CCSD(T)//PBE0-D3(BJ) predicts that the gas-phase reaction Ga(NEtMe) → GaH + MeN=CHMe (remark: not checked against measurements; the saddle lies below the separated products) has a one-step activation enthalpy at 298 K of 136.2 kJ mol⁻¹.
ωB97M-V//PBE0-D3(BJ) gives the gas-phase reaction SiH3N(C(CH3)(NCH(CH3)2))(CH(CH3)2) → HiPr-amd + SiH2 (HiPr-amd: N,N'-diisopropylacetamidine) (remark: this method missed its lab check on main-group barriers; the saddle lies below the separated products) a ΔH‡(298 K), single step of 146.3 kJ mol⁻¹.
PBE0-D3(BJ)//ωB97X-D3(BJ) predicts that the gas-phase ligand exchange SiH(CH3)3 + Zn(C2H5)2 → SiH(CH2CH3)(CH3)2 + Zn(C2H5)(CH3) (remark: not checked against measurements) has a ΔH‡(298 K) relative to separated reactants on the singlet surface of 177.9 kJ mol⁻¹.
ωB97M-V//PBE0-D3(BJ) gives the gas-phase reaction Mn(MeCp)(CO)3 + NH3 → Mn(NH2)(CO)3 + MeCpH (remark: not checked against measurements; the saddle lies below the separated products; the barrier from the reactants' complex may be much higher) a one-step activation enthalpy at 298 K relative to the separated reactants of 235.2 kJ mol⁻¹, a single-step activation free energy from separated reactants at 298 K and 1 bar of 278 kJ mol⁻¹, a single-step activation free energy from separated reactants at 500 K and 1 bar of 308 kJ mol⁻¹ and a single-step activation free energy from separated reactants at 700 K and 1 bar of 339 kJ mol⁻¹.